Simulation summary

Compound  System  Theory  Remark  ¹⁷O quadrupolar coupling constant C_Q [MHz]  Quadrupolar asymmetry parameter ηQ
amorphous InGaZnO4  O atom (bonded to 1 In, 1 Ga and 1 Zn; to 1 In, 1 Ga and 2 Zn without the defect; 3.62 Å from the defect) at interstitial H (charge -1; as a hydroxyl; nearest metals Zn at 2.4 Å, Ga at 2.5 Å, Ga at 2.5 Å, In at 2.7 Å and Zn at 3.2 Å)  DFT (r2SCAN)  such values missed their lab check; a learned potential made the glass; metals trap two of the electrons, and in HSE06 such forms are almost never as stable as charge +1; includes a lasting rearrangement of the glass  -3.05  0.74